Relaxed structures from a DFT study of RuCl4 adsorbed on Ru/Si-terminated CsCl-type RuSi(110) precovered with 14.4 Si per nm²

They can include metastable forms and reference structures, such as a clean host or a free molecule. Learned potentials proposed many of the starting structures, and made any amorphous part.

A slab (Cl4Ru33Si46), relaxed in rev-vdW-DF2 with the first 32 atoms held:
83
Lattice="10.1525 0 0 -3.3842 9.5719 0 0 0 27.5" pbc="T T F"
Ru 0.846 1.196 6
Si 3.384 1.196 6
Ru 5.922 1.196 6
Si 8.46 1.196 6
Si 0 3.59 6
Ru 2.538 3.59 6
Si 5.076 3.59 6
Ru 7.614 3.59 6
Ru -0.846 5.982 6
Si 1.692 5.982 6
Ru 4.23 5.982 6
Si 6.768 5.982 6
Si -1.692 8.375 6
Ru 0.846 8.375 6
Si 3.384 8.375 6
Ru 5.922 8.375 6
Si 0 0 8.072
Ru 2.538 0 8.072
Si 5.076 0 8.072
Ru 7.614 0 8.072
Ru -0.846 2.393 8.072
Si 1.692 2.393 8.072
Ru 4.23 2.393 8.072
Si 6.768 2.393 8.072
Si -1.692 4.786 8.072
Ru 0.846 4.786 8.072
Si 3.384 4.786 8.072
Ru 5.922 4.786 8.072
Ru -2.538 7.179 8.072
Si 0 7.179 8.072
Ru 2.538 7.179 8.072
Si 5.076 7.179 8.072
Si 3.36 1.179 10.127
Ru 5.919 1.211 10.125
Ru 2.554 3.564 10.127
Si 5.056 3.553 10.119
Ru 7.638 3.589 10.146
Ru -0.861 6.004 10.146
Si 1.725 6.011 10.146
Ru 4.233 5.969 10.141
Si 6.752 5.962 10.15
Si -1.723 8.341 10.144
Ru 0.829 8.383 10.118
Si 3.418 8.403 10.146
Ru 0.822 1.21 10.176
Si 8.489 1.222 10.16
Si 0.033 3.615 10.205
Ru 5.933 8.362 10.162
Si 5.044 0.012 12.08
Si -1.681 4.823 12.126
Ru 7.709 0.14 12.19
Si 1.705 2.375 12.224
Si 6.807 2.391 12.161
Si 3.409 4.743 12.175
Ru 5.815 4.652 12.196
Ru 0.974 4.939 12.157
Si 5.068 7.149 12.236
Si 0.07 7.172 12.199
Ru 2.611 7.362 12.176
Ru -0.969 9.441 12.213
Si 10.125 0.011 12.276
Ru 4.141 2.255 12.257
Ru -0.767 2.601 12.348
Ru 7.504 7.051 12.313
Si 3.696 0.449 14.27
Si 5.551 3.12 14.289
Si 6.983 5.161 14.334
Si -1.18 7.963 14.285
Si 2.542 8.947 14.299
Si 7.316 1.279 14.409
Si 2.449 5.144 14.387
Si 0.628 2.148 14.487
Si -1.058 4.002 14.512
Si 3.875 7.011 14.452
Si 0.254 5.966 14.604
Si 6.472 7.483 14.567
Si 3.1 2.753 14.694
Si 9.424 0.319 15.017
Ru -0.133 3.167 16.584
Cl 2.23 2.959 17.038
Cl 0.131 5.525 16.982
Cl 7.765 3.35 17.108
Cl 9.752 0.781 17.193

A slab (Cl4Ru33Si46), relaxed in rev-vdW-DF2 with the first 32 atoms held:
83
Lattice="10.1525 0 0 -3.3842 9.5719 0 0 0 27.5" pbc="T T F"
Ru 0.846 1.196 6
Si 3.384 1.196 6
Ru 5.922 1.196 6
Si 8.46 1.196 6
Si 0 3.59 6
Ru 2.538 3.59 6
Si 5.076 3.59 6
Ru 7.614 3.59 6
Ru -0.846 5.982 6
Si 1.692 5.982 6
Ru 4.23 5.982 6
Si 6.768 5.982 6
Si -1.692 8.375 6
Ru 0.846 8.375 6
Si 3.384 8.375 6
Ru 5.922 8.375 6
Si 0 0 8.072
Ru 2.538 0 8.072
Si 5.076 0 8.072
Ru 7.614 0 8.072
Ru -0.846 2.393 8.072
Si 1.692 2.393 8.072
Ru 4.23 2.393 8.072
Si 6.768 2.393 8.072
Si -1.692 4.786 8.072
Ru 0.846 4.786 8.072
Si 3.384 4.786 8.072
Ru 5.922 4.786 8.072
Ru -2.538 7.179 8.072
Si 0 7.179 8.072
Ru 2.538 7.179 8.072
Si 5.076 7.179 8.072
Ru 0.841 1.216 10.149
Si 3.417 1.246 10.12
Ru 5.922 1.194 10.14
Ru 2.543 3.607 10.126
Si 5.097 3.616 10.123
Ru 7.6 3.601 10.138
Si 1.655 5.933 10.147
Si 3.358 8.32 10.136
Si -1.678 8.406 10.147
Ru 0.828 8.384 10.111
Si 8.435 1.144 10.172
Si -0.015 3.553 10.177
Ru -0.873 5.995 10.176
Ru 4.268 5.975 10.151
Si 6.794 6.007 10.183
Ru 5.973 8.362 10.151
Ru 2.383 7.031 12.144
Si -0.039 7.225 12.132
Si 0.037 0.065 12.206
Ru 2.642 0.188 12.186
Ru 9.127 2.25 12.231
Si 1.685 2.404 12.207
Si 6.706 2.42 12.162
Ru 4.295 2.57 12.199
Ru 0.753 4.631 12.234
Si -1.643 4.687 12.188
Si 3.41 4.824 12.221
Si 5.077 7.141 12.176
Ru 4.153 9.36 12.164
Si 1.738 9.531 12.161
Ru 6.085 4.954 12.301
Ru -2.448 7.399 12.397
Si 4.019 0.995 14.219
Si 7.428 5.776 14.26
Si 1.003 6.767 14.341
Si -0.782 8.512 14.327
Si 6.364 0.253 14.379
Si 4.563 8.115 14.43
Si -0.18 1.409 14.472
Si 7.725 2.175 14.459
Si 1.24 3.307 14.512
Si 3.758 3.525 14.454
Si 3.31 6.111 14.478
Si -0.437 4.953 14.683
Si 6.967 8.551 14.687
Si 6.078 3.884 14.963
Ru 6.711 5.558 16.572
Cl 4.421 5.95 16.943
Cl 7.05 7.92 16.908
Cl -1.113 5.136 16.969
Cl 6.341 3.322 17.26

A slab (Cl4Ru33Si46), relaxed in rev-vdW-DF2 with the first 32 atoms held:
83
Lattice="10.1525 0 0 -3.3842 9.5719 0 0 0 27.5" pbc="T T F"
Ru 0.846 1.196 6
Si 3.384 1.196 6
Ru 5.922 1.196 6
Si 8.46 1.196 6
Si 0 3.59 6
Ru 2.538 3.59 6
Si 5.076 3.59 6
Ru 7.614 3.59 6
Ru -0.846 5.982 6
Si 1.692 5.982 6
Ru 4.23 5.982 6
Si 6.768 5.982 6
Si -1.692 8.375 6
Ru 0.846 8.375 6
Si 3.384 8.375 6
Ru 5.922 8.375 6
Si 0 0 8.072
Ru 2.538 0 8.072
Si 5.076 0 8.072
Ru 7.614 0 8.072
Ru -0.846 2.393 8.072
Si 1.692 2.393 8.072
Ru 4.23 2.393 8.072
Si 6.768 2.393 8.072
Si -1.692 4.786 8.072
Ru 0.846 4.786 8.072
Si 3.384 4.786 8.072
Ru 5.922 4.786 8.072
Ru -2.538 7.179 8.072
Si 0 7.179 8.072
Ru 2.538 7.179 8.072
Si 5.076 7.179 8.072
Ru 0.87 1.202 10.126
Si 3.418 1.247 10.121
Ru 5.926 1.194 10.141
Si -0.011 3.541 10.15
Ru 2.564 3.607 10.117
Si 5.103 3.611 10.134
Ru 7.586 3.611 10.127
Ru 0.831 8.378 10.117
Si 8.426 1.14 10.153
Si 1.657 5.936 10.156
Ru -0.886 6.004 10.17
Ru 4.273 5.979 10.169
Si 6.793 6.009 10.156
Si 3.358 8.329 10.165
Si -1.681 8.401 10.151
Ru 5.958 8.374 10.172
Ru 9.167 2.257 12.138
Si -0.052 7.21 12.128
Si 0.042 0.082 12.219
Ru 2.633 0.181 12.193
Si 1.693 2.399 12.197
Si 6.754 2.37 12.229
Ru 4.313 2.55 12.203
Ru 0.754 4.632 12.168
Si 8.511 4.634 12.177
Si 3.389 4.808 12.226
Ru 2.374 7.042 12.177
Si 5.074 7.147 12.181
Ru 4.132 9.393 12.216
Si 1.72 9.549 12.151
Ru 6.084 4.945 12.323
Ru -2.466 7.413 12.422
Si 3.975 0.97 14.217
Si 7.539 5.75 14.241
Si -0.871 8.526 14.348
Si 6.292 0.18 14.425
Si -0.447 1.433 14.449
Si 1.01 6.89 14.363
Si 4.504 8.053 14.443
Si 1.129 3.192 14.47
Si 3.628 3.431 14.488
Si 3.239 6.054 14.468
Si 5.939 3.976 14.625
Si -0.341 5.003 14.577
Si 6.875 8.56 14.696
Si 7.463 2.136 14.957
Ru 6.862 5.25 16.51
Cl -0.907 5.248 16.894
Cl 6.83 7.617 16.874
Cl 7.097 2.887 17.144
Cl 4.608 5.287 17.105

A slab (Cl4Ru33Si46), relaxed in rev-vdW-DF2 with the first 32 atoms held:
83
Lattice="10.1525 0 0 -3.3842 9.5719 0 0 0 27.5" pbc="T T F"
Ru 0.846 1.196 6
Si 3.384 1.196 6
Ru 5.922 1.196 6
Si 8.46 1.196 6
Si 0 3.59 6
Ru 2.538 3.59 6
Si 5.076 3.59 6
Ru 7.614 3.59 6
Ru -0.846 5.982 6
Si 1.692 5.982 6
Ru 4.23 5.982 6
Si 6.768 5.982 6
Si -1.692 8.375 6
Ru 0.846 8.375 6
Si 3.384 8.375 6
Ru 5.922 8.375 6
Si 0 0 8.072
Ru 2.538 0 8.072
Si 5.076 0 8.072
Ru 7.614 0 8.072
Ru -0.846 2.393 8.072
Si 1.692 2.393 8.072
Ru 4.23 2.393 8.072
Si 6.768 2.393 8.072
Si -1.692 4.786 8.072
Ru 0.846 4.786 8.072
Si 3.384 4.786 8.072
Ru 5.922 4.786 8.072
Ru -2.538 7.179 8.072
Si 0 7.179 8.072
Ru 2.538 7.179 8.072
Si 5.076 7.179 8.072
Ru 0.849 1.219 10.132
Si 3.401 1.208 10.136
Ru 7.596 3.602 10.134
Ru -0.848 5.973 10.143
Ru 4.25 5.98 10.147
Si -1.676 8.413 10.132
Ru 0.845 8.383 10.102
Ru 5.926 8.387 10.104
Ru 5.877 1.238 10.186
Si 8.42 1.151 10.158
Si -0.031 3.537 10.156
Ru 2.616 3.556 10.175
Si 5.103 3.62 10.202
Si 1.663 5.917 10.151
Si 6.781 6.024 10.159
Si 3.364 8.308 10.16
Si 10.125 0.022 12.165
Ru 2.614 0.087 12.155
Si 1.7 2.338 12.211
Ru 9.144 2.258 12.19
Si 6.718 2.43 12.177
Ru 0.802 4.576 12.173
Si -1.631 4.742 12.173
Si 3.427 4.823 12.181
Ru 2.386 7.045 12.154
Si -0.053 7.227 12.156
Ru -2.504 7.327 12.191
Ru 4.136 9.407 12.166
Si 1.704 9.518 12.178
Ru 6.02 4.93 12.263
Si 5.039 7.174 12.347
Ru 4.307 2.539 12.534
Si 7.617 5.918 14.213
Si 3.172 6.276 14.33
Si -0.081 1.388 14.394
Si -0.314 5.054 14.391
Si 0.946 7.019 14.438
Si -2.903 8.477 14.434
Si 6.693 0.106 14.475
Si 7.85 2.17 14.459
Si 1.249 3.351 14.533
Si -0.507 8.95 14.509
Si 4.465 1.077 14.562
Si 3.573 3.901 14.598
Si 6.294 4.04 14.662
Si 4.817 7.84 14.965
Ru 4.907 4.18 16.585
Cl 4.549 1.847 16.736
Cl 5.28 6.566 16.906
Cl 7.128 3.814 17.253
Cl 2.7 4.561 17.263

A slab (Cl4Ru33Si46, net moment 0.6 μB), relaxed in rev-vdW-DF2 with the first 32 atoms held:
83
Lattice="10.1525 0 0 -3.3842 9.5719 0 0 0 27.5" pbc="T T F"
Ru 0.846 1.196 6
Si 3.384 1.196 6
Ru 5.922 1.196 6
Si 8.46 1.196 6
Si 0 3.59 6
Ru 2.538 3.59 6
Si 5.076 3.59 6
Ru 7.614 3.59 6
Ru -0.846 5.982 6
Si 1.692 5.982 6
Ru 4.23 5.982 6
Si 6.768 5.982 6
Si -1.692 8.375 6
Ru 0.846 8.375 6
Si 3.384 8.375 6
Ru 5.922 8.375 6
Si 0 0 8.072
Ru 2.538 0 8.072
Si 5.076 0 8.072
Ru 7.614 0 8.072
Ru -0.846 2.393 8.072
Si 1.692 2.393 8.072
Ru 4.23 2.393 8.072
Si 6.768 2.393 8.072
Si -1.692 4.786 8.072
Ru 0.846 4.786 8.072
Si 3.384 4.786 8.072
Ru 5.922 4.786 8.072
Ru -2.538 7.179 8.072
Si 0 7.179 8.072
Ru 2.538 7.179 8.072
Si 5.076 7.179 8.072
Ru 2.55 3.586 10.12
Si 5.097 3.623 10.136
Ru 7.612 3.581 10.123
Ru -0.85 5.972 10.148
Ru 4.228 5.984 10.148
Si 6.808 6.031 10.146
Si -1.675 8.403 10.144
Ru 0.831 8.375 10.123
Ru 5.925 8.378 10.121
Si 8.433 1.145 10.178
Ru 0.844 1.193 10.152
Si 3.406 1.227 10.158
Ru 5.907 1.194 10.157
Si -0.022 3.537 10.155
Si 1.66 5.929 10.169
Si 3.36 8.327 10.161
Ru 2.633 0.137 12.224
Ru 9.151 2.247 12.223
Si 1.7 2.366 12.189
Si 6.724 2.437 12.156
Ru 4.281 2.564 12.23
Ru 0.767 4.587 12.192
Si -1.654 4.74 12.18
Si 3.4 4.83 12.213
Ru 6.02 4.913 12.195
Ru 2.36 7.043 12.205
Si -0.06 7.221 12.176
Si 5.092 7.154 12.178
Ru -2.486 7.331 12.212
Ru 4.152 9.382 12.205
Si 1.729 9.515 12.173
Si 0.041 0.021 12.251
Si 4.12 1.064 14.214
Si 7.487 5.846 14.275
Si 6.388 0.207 14.438
Si 7.733 2.135 14.433
Si -0.368 5.065 14.433
Si 3.181 6.136 14.449
Si -0.18 1.327 14.481
Si 1.164 3.284 14.484
Si 3.692 3.57 14.505
Si 6.103 3.949 14.493
Si 0.96 6.998 14.455
Si 4.591 8.055 14.463
Si 7.092 8.341 14.681
Si -0.663 8.788 14.727
Cl -0.422 9.44 17.042
Cl 6.765 8.075 17.104
Cl -0.71 6.032 17.409
Ru -1.43 7.917 18.377
Cl -0.238 8.093 20.254
